Computed values

Q: What does rev-vdW-DF2 give for Si-terminated tetragonal WSi2(112) with Pt substituted for one first-layer Si atom (remark: this method missed its lab check on pure metals; metastable, as the impurity lies lower away from the site)?
A: The substitutional energy of Pt at the Si site (μ_Pt and μ_Si from the pure solids) is 0.36 eV and the ΔE_seg (this site minus the equivalent site at 4.4 Å depth) is -1.51 eV.

Task: estimate the PBE0-D3(BJ)//ωB97X-D3(BJ) result for the gas-phase dissociative ionization e⁻ + ZrCl(OEt) → ZrCl⁺ + OEt + 2 e⁻ (remark: not checked against measurements; a ground state's spin is unsure; a structure keeps a stray imaginary mode).
Answer: 0 K thermochemical limit for the reaction 11.63 eV

Q: What does transition-state theory on HSE06-D3(BJ)//r2SCAN+rVV10 give for the reaction [C4H7O2]* + Ru(EtCp)2 → EtCp* + [C4H7O2]Ru(EtCp) (Ru(EtCp)2 = bis(ethylcyclopentadienyl)ruthenium) at a full inhibitor layer of butanoic acid (bound by nPrCOOH + NH2* → C4H7O2* + NH3; 4.3 per nm²), less one molecule per cell, on amorphous Si3N4 with 4.3 NH2 and 4.3 NH per nm² (1.16 nm² cell, gas at 10 Pa) (remark: not checked against measurements; from a constrained structure, not a true saddle; its edge-sharing tetrahedra may be unusually reactive; one patch of a glass that a learned potential made; the final products' energy is unknown; the slab has a lower form; with estimated vibrations)?
A: The log₁₀ of the net reaction rate per surface site (s⁻¹) at 150 °C, side reactions ignored is -59.6, the log₁₀ of the net reaction rate per surface site (s⁻¹) at 250 °C, side reactions ignored is -48.5 and the log₁₀ of the net reaction rate per surface site (s⁻¹) at 350 °C, side reactions ignored is -40.9.

Q: What does optB88-vdW//rev-vdW-DF2 give for 1,3-cyclohexadiene on the Ru(10-11) surface (chd: 1,3-cyclohexadiene) (remark: the same calculation in rev-vdW-DF2 missed its lab check on binding energies; some starts fell apart, so it may be short-lived)?
A: The G_ads (harmonic), 10 Pa, 200 °C is -1.16 eV, the G_ads (harmonic), 10 Pa, 300 °C is -0.87 eV and the G_ads (harmonic), 10 Pa, 400 °C is -0.57 eV.

Task: estimate the DD-r2SCAN result for substitutional Sb on the Hf site in HfSiO4 (hafnium silicate) in No. 141 (ground-state configuration in each charge state) (remark: not checked against measurements).
Answer: lowest diagonal component of the elastic dipole tensor in its principal axes, for charge state +1 and a Fermi level at the valence band edge (positive if it swells the crystal) -8.9 eV, middle eigenvalue of the elastic dipole tensor, charge state +1, E_F at the valence band maximum (positive for lattice expansion) -8.9 eV and largest principal elastic dipole component, q = +1, Fermi level referenced to and set at the VBM (positive sign for lattice dilation) -5.1 eV

Q: What does r²SCAN give for interstitial oxygen in amorphous InGaZnO4 (site hosting a peroxo group at net defect charge 0, with Ga–O (1.84 Å) and In–O (2.18 Å) bonds to one atom and two Zn–O bonds (1.98, 2.02 Å) to the other) (remark: a learned potential made the glass; not checked against measurements, and a related check on crystals missed; a single hole may be bound too weakly; one site in one model)?
A: The effective correlation energy U_eff is -0.10 eV.

Q: What does HSE06 ΔSCF on r2SCAN+rVV10 geometries give for an O atom (bonded to H and C, and to Al of the surface) of intact adsorbed BuOH on amorphous Al2O3 with 7.2 OH per nm² (coverage 0.90 per nm²) (remark: one small patch, and a learned potential made the glass; the surface is metastable, as it has a lower form)?
A: The oxygen 1s ionisation energy referred to the adsorbate-free surface's vacuum level after calibration against a single measured line is 539.51 eV and the O 1s BE shift from the substrate signal is 3.51 eV.

Q: What does ωB97M-V/SMD//B3LYP-D4 give for the first transition state in the aqueous cleavage of the Si-O bond of Si(OSiH3)2(CH3)-OSiH3 (a cluster model of a low-k organosilicate) by HF with acetic acid (3 further explicit waters, etchant at 1 mol/L, its parts already together, associative path; at this point: Si-F forms and 2 H transfers)?
A: The Wiberg bond index (WBI) for the Si-O bond to the departing group is 0.61, the q_IAO(central Si) is 1.79 e, the IAO atomic charge on the departing O atom is -1.01 e and the Si-F WBO (bond being formed) is 0.18.

Task: estimate the r²SCAN result for a Si monovacancy in sinoite (disilicon dinitride oxide) (total magnetic moment 0 μB for q = -2 and 1 μB for q = -3, metastable configuration at q = -2).
Answer: mass-weighted structural difference ΔQ = (Σ m_i ΔR_i²)^½ between charge states -2 and -3 6.24 amu^½ Å and largest atom displacement on changing charge state, -2/-3 0.73 Å

Q: What does PBE0-D3(BJ) give for gaseous Pt(triaz)2 (triaz: 1,3-diisopropyltriazenido)?
A: The central-atom-to-ligand Pt-N distance is 2.026 Å, the partial charge on the central Pt from IAO population analysis is 0.60 e and the QTAIM charge on the central Pt is 0.77 e.

Task: estimate the RPBE result for migration of the Zn_Ti–V_Ti pair in C54 titanium disilicide (path: the lowest for long-range travel along one line) (remark: not checked against measurements).
Answer: minimum eigenvalue of ΔP_ij = P_ij(saddle) − ⟨P_ij(ground state)⟩, averaged over orientations, P being the elastic dipole tensor (positive for expansion) 2.3 eV, middle principal value of the elastic dipole difference between the transition state and the orientational average of the ground state, positive for expansion 10.6 eV and largest principal value of the saddle-point elastic dipole tensor relative to the orientationally averaged ground-state dipole tensor (positive for lattice expansion) 15.0 eV

Q: What does optB88-vdW//r2SCAN+rVV10 give for the reaction Hf(NO3)4 → HfN4O12* (with its ring open) at a full inhibitor layer of butanethiol (bound by BuSH → C4H9S* + ½ H2; 6.1 per nm²) on bare Cu(111) (1.48 nm² cell) (remark: not checked against measurements; a higher saddle may lie on the way; a surface atom is drawn up, over an unknown barrier; an unconfirmed saddle)?
A: The TS energy relative to separated reactants is 1.45 eV and the activation barrier from the adsorbed state is 2.35 eV.

Task: estimate the PBE0-D3(BJ) result for the gas-phase reaction SeMe(SH) → SeMe + SH (remark: not checked against measurements).
Answer: bond dissociation enthalpy at 298 K 241.4 kJ/mol and reaction entropy at 298 K and 1 bar 133 J/(mol K)

Q: What does rev-vdW-DF2 give for the reaction Ti(CH3)(NH3)Cp2* → Ti(CH3)(NH2)Cp2* + H* on N/Ti-terminated TiN(100) (remark: this method missed its lab check)?
A: The energy barrier for the surface reaction from the adsorbed initial state is 0.56 eV.

Q: What does rev-vdW-DF2 give for MoO(CH2CHCH2)* dissociation into MoO* and CH2CHCH2* on Mo(110) (remark: this method missed its lab check; no saddle, as the path falls straight to the products)?
A: The maximum energy along the proposed reaction path, relative to the adsorbed reactant is 1.17 eV.

Task: estimate the harmonic transition-state theory on r2SCAN+rVV10//rev-vdW-DF2 result for Ta(CH3)2Cl* dissociation into Ta(CH3)Cl* + CH3* on the nitrogen-terminated (10-11) surface of ε-TaN (remark: the same calculation in rev-vdW-DF2 missed its lab check on barriers).
Answer: log10 of the forward rate coefficient in s⁻¹ at 200 °C 10.8, log10 of the forward rate coefficient in s⁻¹ at 300 °C 11.2, log10 of the forward rate coefficient in s⁻¹ at 400 °C 11.5 and log10 of the site-normalized backward rate constant in s⁻¹ at unit coverages, 300 °C 7.1

Task: estimate the HSE06 on r2SCAN+rVV10 geometries result for an α-In2Se3-type monolayer of In2Se3 (at +1% biaxial strain, relaxed from a polar start, fourfold metal below and sixfold above) (remark: not checked against measurements).
Answer: calculated energy gap 1.52 eV

Q: What does ωB97M-V//ωB97X-D3(BJ) give for the homogeneous gas-phase protolytic reaction between SiH2Cl2 and N2H4 producing SiH2ClNHNH2 and HCl (remark: this method missed its lab check on activation energies; the saddle lies below the separated products)?
A: The enthalpy of the singlet transition state relative to the separated reactants at 298 K is 25.4 kJ/mol.

Task: estimate the HSE06 result for Pt on Si's site next to interstitial C in diamond cubic Si in Fd-3m (charge -1, spin 1/2, about Cs symmetry, nucleus: Si with 4 Si at 2.33 to 2.37 Å, 3.29 Å from the atom with the most spin, mean of 2 alike).
Answer: N↑ − N↓ in the atom's Voronoi cell 0.040 electrons, l = 0 projected spin population in the atom's PAW sphere 0.006 electrons, local p-channel spin population (PAW-sphere projection) 0.016 electrons and d-orbital spin population in the atom's PAW sphere 0.001 electrons

Task: estimate the r2SCAN-D4//ωB97X-D3(BJ) result for the reactant complex of the gas-phase ligand exchange Rh(Me-amd)(CO)2 + BH3 → RhH(CO)2 + BH2N(C(CH3)(NCH3))(CH3) (singlet; Me-amd: N,N'-dimethylacetamidinate) (remark: not checked against measurements).
Answer: H(298 K) − ΣH(free reactants, 298 K) -115.6 kJ/mol

Task: estimate the scalar-relativistic r2SCAN result for the S–Nb pair (neutral atoms, isolated) (lowest-energy electronic state found).
Answer: E_HOMO at R = 1.1 Å -3.28 eV, E_HOMO at R = 1.2 Å -3.41 eV, E_HOMO at R = 1.3 Å -3.78 eV, E_HOMO at R = 1.4 Å -3.73 eV, E_HOMO at R = 1.5 Å -3.66 eV and E_HOMO at R = 1.6 Å -3.69 eV

Q: What does RPBE//r2SCAN+rVV10 give for the reaction CH3* + H* → CH4(g) (recombinative desorption) at two neighbouring rebonded atoms at a step's foot (Si-CH3 and Ge-H) on otherwise clean silicon (001) surface with (2×1) terraces separated by rebonded SB steps (4.73 nm² surface cell) (remark: r2SCAN+rVV10 missed its lab check on barriers; its electronic state is in doubt; the steps were kept buckled, though a level form with spins is lower in some methods)?
A: The activation energy E_a is 2.53 eV.

Q: What does ωB97M-V//ωB97X-D3(BJ) give for gaseous BH2(OtBu) (name: (tert-butoxy)borane)?
A: The O 2p contribution to the orbital from which the electron is removed in vertical ionisation is 36 %, the H 1s contribution to the orbital from which the electron is removed in vertical ionisation is 28 %, the C 2p contribution to the orbital from which the electron is removed in vertical ionisation is 23 %, the B 2p contribution to the orbital from which the electron is removed in vertical ionisation is 7 % and the hole-orbital RMS radius (vertical ionisation) is 1.9 Å.

Q: What does r2SCAN-D4//ωB97X-D3(BJ) give for the reaction BHFCl(g) + e⁻ → BHF⁻(g) + Cl(g) (remark: not checked against measurements)?
A: The 0 K thermochemical limit for the reaction is 5.10 eV.